{"compound": "Cd₂HfO₄", "space_group": "#12", "method": "HSE", "remark": "doubtful: two programs disagree under PBEsol", "lattice constant a [Å]": 11.39}
{"compound": "ordered W₀.₅Mo₀.₅SiC₂", "space_group": "#156", "method": "vdW-DF-cx", "remark": "doubtful: it includes the strain energy of another functional's geometry", "energy of formation [eV/atom]": 0.18}